DFT results

r²SCAN+U predicts that Li₄Mn₁₁O₂₄ in C2/m has a weighted surface energy of the Wulff shape of 0.58 J/m2, a percentage area of the main crystallographic form in the equilibrium habit of 70 %, an equilibrium crystal shape (ECS) flatness of 5, an elongation of the equilibrium crystal shape of 1.02, a sphericity of the Wulff shape of 0.61 and a formation energy at a particle size of 5 nm of -1.854 eV/atom. r²SCAN predicts that rutile-type chromium dioxide (face: (0 0 1)) has a weighted surface energy of the Wulff shape of 1.13 J/m2, a percentage area of the main crystallographic form in the equilibrium habit of 45 %, an equilibrium crystal shape (ECS) flatness of 1, an elongation of the equilibrium crystal shape of 1.19, a sphericity of the Wulff shape of 0.93 and a formation energy at a particle size of 5 nm of -2.099 eV/atom.